Task: estimate the r²SCAN+rVV10 result for Al2Sr3P4 in C2/c, no. 15.
Answer: calculated bandgap energy 1.57 eV

Task: estimate the r2SCAN meta-GGA result for HgYCsTe3 in Cmcm, no. 63.
Answer: ρ_calc 5.84 g/cm3, formation energy with respect to competing phases -21 meV/atom and cohesive energy 3.21 eV/atom

Q: What does r2SCAN meta-GGA give for VTiSc2C4 in Pmmn, no. 59?
A: The ρ_calc is 4.49 g/cm3, the formation energy with respect to competing phases is 24 meV/atom, the cohesive energy is 6.68 eV/atom and the density of states at the Fermi energy is 0.23 per eV per atom.

Task: estimate the DFT (PBE) result for Rb2PdTe2 in Immm.
Answer: calculated bandgap energy 0.56 eV